BiSb3SeTe5, sheet; DFT-r2SCAN; electron affinity: 4.2 eV
GaAl<sub>3</sub>As<sub>4</sub> (No. 8), (010) face, thickness t = 4.0 Å; DFT-r2SCAN; electron affinity: 3.7 eV
In<sub>5</sub>GaTe<sub>6</sub>, free-standing 2D crystal; DFT-r2SCAN; electron affinity: 3.8 eV
GaAlN2, (11-20) film, about 8 Å thick; DFT-PBEsol; electron affinity: 3.7 eV